DFT results

[DFT (PBEsol)] Ba2Rh2Zn [R-3m, rhombohedral] (remark: doubtful: the cell's symmetry or starting geometry may have kept it from a lower structure; without LO-TO splitting): highest Γ-point phonon frequency = 217 cm^-1
[DFT (PBEsol)] LiZrCu4 [F-43m, cubic] (remark: without LO-TO splitting): highest Γ-point phonon frequency = 362 cm^-1
[r2SCAN meta-GGA] RbK3Na2P2 [P3m1, trigonal], at the lattice parameters of RbK3Na2As2 (remark: without LO-TO splitting): highest Γ-point phonon frequency = 176 cm^-1
[BEEF-vdW] CdNbPt2 [P4/mmm] (remark: without LO-TO splitting): highest Γ-point phonon frequency = 216 cm^-1